Simulation summary

FLaO3Si (P-62c, hexagonal), calculated at 600 K
functional: r2SCAN
frequency ω at which the normalized cumulative κL of 100 nm grains reaches 50%: 59 cm⁻¹
frequency ω at which the normalized cumulative κL of 100 nm grains reaches 90%: 452 cm⁻¹

AuInS2 (P63/mmc), at 300 K
functional: r2SCAN
frequency ω at which the normalized cumulative κL of 100 nm grains reaches 50%: 56 cm⁻¹
frequency ω at which the normalized cumulative κL of 100 nm grains reaches 90%: 141 cm⁻¹

SrLaAl3O7 (Cmm2), at 300 K
functional: r2SCAN
frequency ω at which the normalized cumulative κL of 100 nm grains reaches 50%: 71 cm⁻¹
frequency ω at which the normalized cumulative κL of 100 nm grains reaches 90%: 404 cm⁻¹

AgAsMgO4 (I-4, tetragonal), calculated at 300 K
functional: r2SCAN
frequency ω at which the normalized cumulative κL of 100 nm grains reaches 50%: 44 cm⁻¹
frequency ω at which the normalized cumulative κL of 100 nm grains reaches 90%: 290 cm⁻¹

CaO6Sc2V (P1, triclinic), calculated at 300 K
functional: r2SCAN+U
frequency ω at which the normalized cumulative κL of 100 nm grains reaches 50%: 90 cm⁻¹
frequency ω at which the normalized cumulative κL of 100 nm grains reaches 90%: 245 cm⁻¹

β-MnS, calculated at 300 K
functional: r2SCAN
frequency ω at which the normalized cumulative κL of 100 nm grains reaches 50%: 64 cm⁻¹
frequency ω at which the normalized cumulative κL of 100 nm grains reaches 90%: 121 cm⁻¹

Ba2Fe4O11Sr2 (Cmmm, orthorhombic), calculated at 600 K
functional: r2SCAN+U
frequency ω at which the normalized cumulative κL of 100 nm grains reaches 50%: 77 cm⁻¹
frequency ω at which the normalized cumulative κL of 100 nm grains reaches 90%: 357 cm⁻¹

MnO4U (Imma, orthorhombic), calculated at 300 K
functional: r2SCAN+U
frequency ω at which the normalized cumulative κL of 100 nm grains reaches 50%: 82 cm⁻¹
frequency ω at which the normalized cumulative κL of 100 nm grains reaches 90%: 388 cm⁻¹